| compound | symmetry | system | method | remark | result |
|---|---|---|---|---|---|
| indium aluminum arsenide (In3AlAs4) | #215 | Ti interstitial, ordered alloy | r2SCAN+rVV10 with HSE06 band edges | a lower state may be missing; a further charge may be stable | lowest stable charge 0.00 e |
| a-Al2O3 slab with 7.2 surface OH per nm² | - | Mo(CO)6 adsorbed on a full inhibitor layer of ethanol (bound by EtOH + OH* → C2H5O* + H2O; 5.4 per nm²), less one molecule per cell,, 1.11 nm² of surface per supercell | transition-state theory on HSE06-D3(BJ)//r2SCAN+rVV10 | not checked against measurements; one patch of a glass that a learned potential made; the slab has a lower form; with estimated vibrations | Arrhenius activation energy of molecular desorption (250 °C) 0.69 eV; log10 of the rate constant of molecular desorption in s⁻¹ (150 °C) 9.0; log10 of the rate constant of molecular desorption in s⁻¹ (250 °C) 10.6; log10 of the rate constant of molecular desorption in s⁻¹ (350 °C) 11.6 |
| amorphous In-Ga-Zn oxide (In:Ga:Zn = 3:1:1) | - | O atom (bonded to 4 In; 2.63 Å from the defect) at interstitial H (charge +1; as a hydroxyl; nearest metals Ga at 2.5 Å, Zn at 2.6 Å, In at 2.7 Å, In at 2.9 Å and In at 3.1 Å) | LAK on r2SCAN geometries | such values missed their lab check; a learned potential made the glass | quadrupole coupling C_Q of ¹⁷O 1.80 MHz |
| α-quartz silica | #154 | substitutional Re on the Si site, minimum-energy configuration at every charge state | HSE06 hybrid DFT | the supercell may bias an open shell's anisotropy; not checked against measurements | lowest principal value of the elastic dipole (positive if it expands the crystal) (charge 0) -1.5 eV; middle principal value of the elastic dipole (positive if it expands the crystal) (charge 0) 3.5 eV; highest principal value of the elastic dipole (positive if it expands the crystal) (charge 0) 6.8 eV |
| borophosphosilicate glass with a 3:2:14 molar ratio of boron to phosphorus to silicon (model composition Si28B6P4O75) | - | one H2 molecule, lowest-energy site in one cell, centered 2.98 Å from the nearest atom of the pristine glass, shortest contact H–O 2.73 Å | rev-vdW-DF2 on r2SCAN+rVV10 geometries | not checked against measurements; the glass is a bond-switching model | solution energy (from the free gas, negative if bound) -0.14 eV |
| CHClCH + H⁻ channel of DEA to gaseous C2H3Cl | - | parent molecule: chloroethylene | ωB97M-V//ωB97X-D3(BJ) | not checked against measurements | thermochemical threshold energy at 0 K 4.02 eV |
| unsaturated bond on a C atom bonded to three Si atoms, close to the interface of Al2O3 on 4H-SiC(0001) | - | 1.0 Å into the 4H-SiC from interface 2, the C face, (000-1), of 4H-SiC against Al2O3, total charge +1, reaction: C-H → bare C + H in a nearby bond | r2SCAN + transition-state theory with a kT/h prefactor | one path at one site in one model; the products have a lower arrangement; the same calculation in HSE06 missed its lab check | log10 of the zero-point-corrected reverse rate per second (at 125 °C) -8.2; log10 of the zero-point-corrected reverse rate per second (at 400 °C) 0.7 |
| pristine ruthenium (0001) substrate | - | surface Ru atom (bonded to 9 Ru, and to C and Ru of the adsorbate; level with the adsorbate-free surface's top heavy atom) beside reacted Ru(EtCp)2 (split into C14H16Ru (on Ru) and 2 × H (on Ru)), adsorption density 0.99 nm⁻² | RPBE ΔSCF on r2SCAN+rVV10 geometries | its lab check passed, but had no case like this; other products may be lower | core-level Ru 3d5/2 binding energy (from the Fermi level, calibrated to one measured line) 279.69 eV; core-level Ru 3d5/2 binding-energy shift (relative to the substrate's own line) -0.30 eV |
| gas-phase reaction Sc(dmamp)3 → Sc(dmamp)2 + dmamp | - | dmamp: 1-dimethylamino-2-methyl-2-propoxo | PBE0-D3(BJ) | - | Sc-O distance to the leaving ligand in the reactant 1.961 Å; Sc-N distance to the leaving ligand in the reactant 2.625 Å; total Wiberg-Mayer bond order to the leaving ligand 0.88; Bader charge on the leaving ligand in the reactant -0.71 e; electronic dissociation energy to unrelaxed fragments 574 kJ/mol |
| ZnInGaO4 (indium gallium zinc oxide) | #160 | In vacancy, ordered structure, -3 charge state, defect concentration 1×10²⁰ cm⁻³, electron-phonon scattering neglected | PBEsol (partly with r2SCAN force constants) + T-matrix and Boltzmann transport | the same calculation in r2SCAN missed its lab check on dopants that give free carriers; the defect's scattering is probably a little low; the real, disordered material conducts heat much less well; a lower structure may have been missed; this charge state may not be the stable one | mean phonon-defect scattering rate (0.5 THz) 0.23 ns⁻¹; mean phonon-defect scattering rate (1 THz) 3.1 ns⁻¹; mean phonon-defect scattering rate (1.5 THz) 14 ns⁻¹; mean phonon-defect scattering rate (2 THz) 33 ns⁻¹; mean phonon-defect scattering rate (3 THz) 120 ns⁻¹; mean phonon-defect scattering rate (4 THz) 120 ns⁻¹ |
| H-Si(110) surface | - | reaction Ga(CH3)3(g) + H* → Ga(CH3)2* + CH4(g) (exchange with a surface group; the two bonds swap partners) at a surface Si atom, simulation box cross-sectional area: 1.25 nm2 | transition-state theory on HSE06-D3(BJ)//r2SCAN+rVV10 with a ωB97M-V cluster correction | not checked against measurements | log10 of the rate of crossing the barrier in s⁻¹ (from the gas at 1 Torr, per free site, 400 °C) -8.7; log10 of the rate of crossing the barrier in s⁻¹ (from the gas at 1 Torr, per free site, 600 °C) -6.6; log10 of the rate of crossing the barrier in s⁻¹ (from the gas at 1 Torr, per free site, 800 °C) -5.3; log10 of the rate of crossing the barrier in s⁻¹ (from the gas at 1 Torr, per free site, 1000 °C) -4.3; log10 of the rate constant of crossing the barrier in s⁻¹ (from the adsorbed state, 400 °C) 0.1; log10 of the rate constant of crossing the barrier in s⁻¹ (from the adsorbed state, 600 °C) 2.8 |
| purple plague (AuAl2) | - | crystal structure from r2SCAN | HSE06 + Boltzmann transport with a constant mean free path | the same calculation in r2SCAN missed its lab check | apparent carrier density from the size of the mean Hall coefficient at 295 K 3.23 ×10²² cm⁻³; Hall mobility at 295 K per nm of mean free path 1.91 cm²/(V s) |
| a-InGaZnO (In:Ga:Zn = 1:1:2) | - | O atom (bonded to 2 In, 1 Ga and 1 Zn at 2.00 to 2.28 Å), defect-free quenched configuration #6 | r2SCAN with semicore states | such values missed their lab check; a learned potential made the glass | quadrupole coupling C_Q of ¹⁷O 2.34 MHz |
| CrCl4(OH)(H2O)²⁻ (aq) | - | octahedral coordination, spin quartet | B3LYP-D4/C-PCM with no outer waters | - | shortest bond length from Cr to Cl 2.358 Å; longest bond length from Cr to Cl 2.461 Å; bond length from Cr to hydroxide 1.920 Å; bond length from Cr to water 2.144 Å |
| amorphous HfO2 with an initial OH coverage of 6.7 nm⁻², after substitution of 0.8 OH/nm² by F | - | periodic surface cell, 1.20 nm² in area | r2SCAN+rVV10 | one patch of a glass that a learned potential made | mean Bader charge (added F bonded to 1 Hf) -0.76 e; mean F-Hf bond length (added F bonded to 1 Hf) 1.974 Å |
| AlN (aluminum nitride) | - | substitutional Bi on the Al site, N_defect = 1E+20 cm-3, zero defect charge | r2SCAN + T-matrix and Boltzmann transport | this method missed its lab check | mean phonon-defect scattering rate from the force-constant change alone (2 THz) 1.9 ns⁻¹; mean phonon-defect scattering rate from the force-constant change alone (3 THz) 17 ns⁻¹; mean phonon-defect scattering rate from the force-constant change alone (4 THz) 190 ns⁻¹; mean phonon-defect scattering rate from the force-constant change alone (6 THz) 150 ns⁻¹; mean phonon-defect scattering rate from the force-constant change alone (8 THz) 110 ns⁻¹; mean phonon-defect scattering rate from the force-constant change alone (12 THz) 53 ns⁻¹ |
| SiCl3 on the (110) surface of tungsten | - | - | r2SCAN+rVV10//rev-vdW-DF2 | the same calculation in rev-vdW-DF2 missed its lab check; some starts fell apart, so it may be short-lived | formation energy (against HCl(g), SiH4(g) and H2(g)) -4.71 eV |
| a-InGaZnO (In:Ga:Zn = 4:2:3) | - | In atom (neighbours O at 2.10, 2.11, 2.16, 2.38 and 2.40 Å; H at 1.88 Å; nearest metal Zn at 2.82 Å; 1.88 Å from the defect) at interstitial H (charge -1; as H on metal; nearest metals In at 1.9 Å, Ga at 2.0 Å, Ga at 2.1 Å, Ga at 2.8 Å and Zn at 3.4 Å) | HSE06 ΔSCF on r2SCAN geometries | not checked against measurements; a learned potential made the glass; usually not the lowest form at this charge; without the cell's charged background, about 0.2 eV higher per unit of positive charge | core-level In 3d binding-energy shift (relative to its element's mean in the defect-free film) -0.12 eV |
| niobium at the coincidence-lattice interface between Mo(110) and the N-terminated (000-1) face of wurtzite-structure AlN | - | solute coverage 1 atom per 0.84 nm², 6:5 coincidence cell, 19.5° rotation, AlN strained 1.4% and -0.6% | DFT (PBEsol) | the same calculation in r2SCAN missed its lab check; an idealized interface, with no sites tried inside the AlN | Rice-Wang change in the work of separation per solute atom (negative if embrittling) (solute on the Mo fracture surface) 0.24 eV |
| S-covered NiAl(110) at a coverage of 17.3 S atoms/nm², starting from the clean surface | - | periodic surface cell, 0.92 nm² in area | r2SCAN+rVV10 | a rebuilt layer, which a real surface needn't reach; from a provisional projection; r2SCAN+rVV10's magnetism here may be an artefact | mean ICOHP of the intact back bonds to Ni before the modification (surface Al bonded to 1 S of the added atoms) -1.32 eV; mean ICOHP of the intact back bonds to Ni after the modification (surface Al bonded to 1 S of the added atoms) -1.28 eV |
| gaseous MoOCl2⁻ | - | doublet, anion of: dichlorooxomolybdenum | ωB97M-V//ωB97X-D3(BJ) | - | electronic energy of the quartet relative to the doublet 0.30 eV |
| Ge-Si bond breaking by OH⁻(aq) in SiGe modeled as a GeH(GeH3)(SiH3)-SiH3 cluster | - | direct reaction in 1 M etchant without forming an adduct, 3 extra explicit solvent waters | ωB97M-V/C-PCM//B3LYP-D4 | this method missed its lab check; ωB97M-V's barriers for Ge and SiGe are far above those from measured etch rates | Gibbs energy barrier at 25 °C (largest rise from the reactants or any minimum reached first) 123.7 kJ/mol; log10 of the Eyring rate per bond in s⁻¹ (25 °C, 1 mol/L of etchant) -8.9 |
| the gas-phase dissociative electron attachment e⁻ + InHMe2 → InMe2 + H⁻ | - | - | CCSD(T)//ωB97X-D3(BJ) | not checked against measurements | thermochemical threshold energy at 0 K 2.30 eV |
| transition state 3 of the GeCl3-OGeH3 + OH⁻ reaction in water (Ge–O scission pathway, cluster model of GeO2) | - | 3 further explicit waters, etchant at 1 mol/L, associative path; at this point: 2 H transfers | B3LYP-D4/C-PCM | - | Ge-O distance (bond to the leaving group) 1.881 Å; magnitude of the imaginary frequency 416 cm-1 |
| RuAl (ruthenium aluminide) | #221 | freestanding 0.78 nm thick membrane with (111) surface orientation, made, 9 atomic layers thick, Al-terminated top and bottom, current in the [10-1] direction at 300 K | r2SCAN meta-GGA | not checked against measurements | ballistic conductance per width 4.96 G₀/nm; ballistic conductance per cross-sectional area 0.496 ×10¹⁵ S/m²; ratio to the bulk's ballistic conductance per area 0.364; ratio to the bulk's conductivity (at the same constant relaxation time) 0.192 |
| Cu (copper) | #225 | brittle cleavage along a (111) sheet of Ru solutes occupying Cu lattice sites, Γ_Ru = 4.52 nm⁻² (1 per 4 primitive 2D cells), cell charge q = 0, cleaved between atomic planes spaced by 2.06 Å | RPBE on rescaled r2SCAN geometries | not checked against measurements | change in the rigid work of separation per Ru atom (from the pure crystal's) 0.43 eV; peak traction (in rigid separation, estimated at r2SCAN's peak opening) 20.1 GPa; relative change in the peak traction (from the pure crystal's, estimated at r2SCAN's peak opening) 15.7 % |
| O interstitial at the asymmetric Σ27 (1 -4 1)/(-11 -4 5) grain boundary in bcc Mo (θ = 35.4°) | - | number 2 of 87 candidate sites, most stable first, ranked by a machine-learned force field, solute areal density 0.79 nm⁻² | r2SCAN + Landauer transport | this method missed its lab check on pure metals' clean boundaries; the solute changed the boundary's structure | specific resistance added to the clean boundary's 0.051 fΩ m²; specific resistance 0.996 fΩ m²; mean electron reflection probability (incident from the (1 -4 1) grain) 55.2 %; mean electron reflection probability (incident from the (-11 -4 5) grain) 54.5 %; Landauer conductance per area 0.5508 ×10¹⁵ S/m² |
| ZrO2 (zirconia) | #29 | substitutional N on the O site, site 4a, local environment Zr: 3, O: 1, mean bond length at the site 2.23 Å | DD-RSH-CAM | a charge may not be stable; this method missed its lab check | transition level above valence band (0/-1) 2.87 eV; transition level below conduction band (0/-1) 3.60 eV |
| amorphous In-Ga-O with In:Ga = 1:5 | - | O atom (bonded to 3 Ga; 3.37 Å from the defect) at an O vacancy holding two H (charge +2; as one H on metal and a hydroxyl; the missing O was bonded to 1 In and 3 Ga; nearest metals Ga at 1.9 Å, Ga at 2.2 Å, Ga at 2.3 Å, In at 2.5 Å and Ga at 3.6 Å) | r2SCAN meta-GGA | not checked against measurements; a learned potential made the glass; without the cell's charged background, about 0.2 eV higher per unit of positive charge; with the core hole its sign may differ | initial-state O 1s binding-energy shift (relative to its element's mean in the defect-free film) 0.36 eV; initial-state O 1s binding-energy shift (relative to the same atom without the defect) 0.00 eV |
| a Ge dangling bond (backed by three Ge) near the interface of GeO2 on Ge(001) (model 2) | - | 2.3 Å into the Ge from interface 1, Fermi level at the VBM of Ge, against H2 molecules | HSE06 hybrid DFT | one site in one model; not checked against measurements | formation energy from the H-passivated site (charge +1) 1.10 eV; formation energy from the H-passivated site (charge 0) 0.86 eV; formation energy from the H-passivated site (charge -1) 0.84 eV |
| dissociation of adsorbed AlH3(N(CH3)3) into adsorbed AlH3 and adsorbed N(CH3)3 on Al/Rh-terminated RhAl(110) | - | - | r2SCAN+rVV10//rev-vdW-DF2 | the same calculation in rev-vdW-DF2 missed its lab check; it probably has a faster way to split | activation barrier from the adsorbed reactant 0.99 eV; energy of the transition state relative to the gas-phase reactant -2.64 eV |
| amorphous In-Ga-Zn oxide (In:Ga:Zn = 2:3:1) | - | O atom (bonded to 2 In and 1 Ga at 1.87 to 2.14 Å), defect-free, quenched sample 2 | HSE06 on r2SCAN geometries | such values missed their lab check; a learned potential made the glass | quadrupole coupling C_Q of ¹⁷O -4.31 MHz |